First-principles data

HSE06 hybrid DFT run on YAG (Al₅Y₃O₁₂) finished: computed energy band gap = 6.26 eV; vs measured: optical gap = 6.4 eV (garnet, single crystal)